Computed values

Q: What does r²SCAN+rVV10 give for the band of the antisymmetric Si-O stretch of O bonded to two Si (the 3rd highest in wavenumber of 3 such; one mode per cell) on amorphous SiO2 surface with 2.1 trimethylsiloxy and 2.1 OH groups per nm² (lateral cell size 1.5 nm²) (remark: one small patch, and a learned potential made the glass)?
A: The d_avg of the bonds involved in the stretching mode is 1.633 Å, the interatomic force constant along the bond axis, from the Cartesian Hessian is 24.2 eV/Å² and the contribution of the assigned motion to the band is 75 %.